DFT results

Formula & Symmetry & Case & Functional & Remark & Defect formation energy [eV] \\
\hline
CaMgIn & Pnma, No. 62 & neutral Mg vacancy (V_Mg), 24-atom supercell, elemental reference states & DFT (PBEsol) & - & 1.24 \\
Ba₃Ti₂S₇ & I4/mmm, No. 139 & neutral Ba vacancy (V_Ba) (9-fold site), 24-atom supercell, elemental reference states & DFT (r2SCAN) & doubtful: the cell's symmetry or starting geometry may have kept it from a lower structure & 7.25 \\
Zr2Nb2Pd & I4/mmm & neutral Zr vacancy, 25-atom cell, from the pure elements & rSCAN & doubtful: it includes the strain energy of another functional's geometry & 2.99 \\
W₂MoVSe₈ & Pmm2, No. 25 & neutral Se vacancy (Vac_Se) (site 4 of 4), 24-atom supercell, elemental reference states & hybrid DFT (HSE06) & doubtful: it includes the strain energy of another functional's geometry & 1.87 \\
VW4Ge2Si8 & Fmm2 & neutral V-on-Ge antisite, 45-atom cell, from the pure elements & MACE-MPA-0 (machine-learned potential) & - & 0.41 \\
In5Ga3P4As4 & Cm & neutral Ga vacancy (site 3 of 3), 32-atom cell, from the pure elements & DFT (r2SCAN) & - & 3.89 \\
La₃Rh₉B₂Ge & P3̄m1, No. 164 & neutral La vacancy (V_La) (site 2 of 2), 30-atom supercell, elemental reference states & r2SCAN+D3(BJ)-ATM & - & 6.98 \\
RbAuI₄O₁₂ & P1, No. 1 & neutral O vacancy (V_O) (site 3 of 6), 36-atom supercell, elemental reference states & DFT (PBEsol) & doubtful: it relaxed to a cell whose proportions differ from the given one's by over 8% & 1.63 \\
CuAuF₅ & C2/c, No. 15 & neutral Cu vacancy (V_Cu), 28-atom supercell, elemental reference states & DFT (r2SCAN) & doubtful: it includes the strain energy of another functional's geometry & 5.06 \\
Ti₂PdN & R3̄m, No. 166 & neutral Ti-on-Pd antisite defect (Ti_Pd), 28-atom supercell, elemental reference states & DFT (r2SCAN) & - & 0.68 \\
Pt₅NiAl₉ & P3m1, No. 156 & neutral Al vacancy (V_Al) (site 4 of 9), 45-atom supercell, elemental reference states & r2SCAN+rVV10 & - & 2.47 \\
KBaCoH₆ & F4̄3m, No. 216 & neutral H self-interstitial (Hᵢ), 36-atom supercell, elemental reference states & DFT (r2SCAN) & - & 1.41 \\